| Formula | Space group | Case | Method | Remark | Result |
|---|---|---|---|---|---|
| Cs2NbF4 | I4/mmm | - | r2SCAN+D3(BJ) | - | density of states within about 0.4 eV of the Fermi level 0.751 states/eV per atom |
| BAl6Sb3As4 | C2/m, no. 12 | - | PBEsol | - | density of states within about 0.4 eV of the Fermi level 0.377 states/eV per atom |
| SrCaRu2P2 | Imma | - | GAM | - | density of states within about 0.4 eV of the Fermi level 0.527 states/eV per atom |
| Co3Nb2O8 | P-1, no. 2 | - | PBEsol | doubtful: two programs disagree under PBEsol | density of states within about 0.4 eV of the Fermi level 0.525 states/eV per atom |
| NbN | Fm-3m | - | rev-vdW-DF2 | - | density of states within about 0.4 eV of the Fermi level 0.460 states/eV per atom; highest zone-centre vibration of the computed cell 442.3 cm⁻¹ |
| CuPSe | Pnma | on the lattice of CuPS | HSE06 | - | density of states within about 0.4 eV of the Fermi level 0.093 states/eV per atom |
| Cd3Ag | Cmmm, no. 65 | - | r2SCAN+SOC | - | density of states within about 0.4 eV of the Fermi level 0.303 states/eV per atom |
| TiNbC | Cm | - | r2SCAN+SOC | - | density of states within about 0.4 eV of the Fermi level 0.645 states/eV per atom |
| MgCd5Zn4Sn2 | I4/mmm, no. 139 | - | HISS | - | density of states within about 0.4 eV of the Fermi level 0.291 states/eV per atom |
| ZrW2AlC2 | P63/mmc, no. 194 | - | PBEsol | - | density of states within about 0.4 eV of the Fermi level 0.440 states/eV per atom; shear modulus (Hill average) 127.1 GPa; Young's modulus (Hill average) 323.6 GPa; elastic constant C11 387.0 GPa; elastic constant C12 186.5 GPa; elastic constant C13 152.6 GPa |
| TaNbCo4Al6 | I4/mmm, no. 139 | constrained to the TaNbRh4Al6 lattice | HSE06 | - | density of states within about 0.4 eV of the Fermi level 0.395 states/eV per atom; spin polarisation near the Fermi level -32.38 %; largest spin moment on one atom 1.264 μB |
| Nb3Fe | C2/m, no. 12 | - | PBEsol | - | density of states within about 0.4 eV of the Fermi level 0.858 states/eV per atom; spin polarisation near the Fermi level 9.96 %; highest zone-centre vibration of the computed cell 274.9 cm⁻¹; largest spin moment on one atom 0.413 μB |
| LaNiGe3 | Fmm2 | - | PBEsol | - | density of states within about 0.4 eV of the Fermi level 0.281 states/eV per atom |
| HfMo4Se9Te | P3m1, no. 156 | - | r2SCAN+rVV10 | - | density of states within about 0.4 eV of the Fermi level 0.567 states/eV per atom |
| Sc4AsS3 | I4/mmm, no. 139 | - | HSE12 | - | density of states within about 0.4 eV of the Fermi level 0.353 states/eV per atom |
| RhMg | R-3m, no. 166 | - | r2SCAN | - | density of states within about 0.4 eV of the Fermi level 0.649 states/eV per atom; shear modulus (Hill average) 67.27 GPa; Young's modulus (Hill average) 172.1 GPa; elastic constant C11 225.9 GPa; elastic constant C12 87.03 GPa; elastic constant C13 76.78 GPa |